DFT results

| Compound | Space group | Case | Theory | Remark | Result |
|---|---|---|---|---|---|
| trigonal Cd<sub>2</sub>ZnS<sub>3</sub> | P3m1, No. 156 | substitutional In on the Zn site (site 1 of 2), 1-in-6 replacement | DFT (PBE) | doubtful: the moment doesn't fit the electron count, so bands are partly filled on this k-mesh | calculated largest gap near E<sub>F</sub> 0.879 eV; calculated gap between the highest occupied and lowest unoccupied levels 0.000 eV |
| monoclinic NbW<sub>6</sub> | C2/m, No. 12 | - | DFT (PBE) | - | volume 16.3 Å^3/atom |